1. ordered W₀.₇₅Mo₀.₂₅TeSe in P6̄m2: r2SCAN+rVV10 ∂Eg/∂p 52.2 meV/GPa, theoretical ∂Eg/∂(ln V) -1.94 eV, theoretical volume deformation potential of the minimum direct band gap -1.94 eV, B 37.2 GPa
2. potassium hafnium fluoride (K₂HfF₆) in Fm3̄m: DFT-r2SCAN ∂Eg/∂p 202 meV/GPa, theoretical ∂Eg/∂(ln V) -3.61 eV, theoretical volume deformation potential of the minimum direct band gap -3.61 eV, B 17.9 GPa
3. LiTmSiO₄ in Pnma: DFT-r2SCAN (remark: 4f levels left out) ∂Eg/∂p 59.7 meV/GPa, theoretical ∂Eg/∂(ln V) -5.81 eV, theoretical volume deformation potential of the minimum direct band gap -4.49 eV, B 97.5 GPa
4. LaAg(SeO4)2 in P-1: DFT-r2SCAN ∂Eg/∂p -24.2 meV/GPa, theoretical ∂Eg/∂(ln V) 1.25 eV, theoretical volume deformation potential of the minimum direct band gap 1.85 eV, B 51.7 GPa
5. Ca2B5O9Br in Pnn2: DFT-r2SCAN ∂Eg/∂p 114 meV/GPa, theoretical ∂Eg/∂(ln V) -8.10 eV, theoretical volume deformation potential of the minimum direct band gap -8.10 eV, B 70.8 GPa
6. C6H6Li2O6 in C2/m: r2SCAN+rVV10 ∂Eg/∂p -15.5 meV/GPa, theoretical ∂Eg/∂(ln V) 0.54 eV, theoretical volume deformation potential of the minimum direct band gap 0.50 eV, B 34.8 GPa
7. CaCuCo₂F₈ (calcium copper cobalt fluoride) in Cmmm: r2SCAN+U ∂Eg/∂p -31.9 meV/GPa, theoretical ∂Eg/∂(ln V) 2.85 eV, theoretical volume deformation potential of the minimum direct band gap 2.85 eV, volume scaling exponent of the magnetic moment 0.06, B 89.5 GPa
8. B2 strontium monosulfide: DFT-r2SCAN ∂Eg/∂p -37.6 meV/GPa, theoretical ∂Eg/∂(ln V) 2.12 eV, theoretical volume deformation potential of the minimum direct band gap 0.23 eV, B 56.4 GPa; vs lab value: SrS (Fm-3m): bulk modulus 58 GPa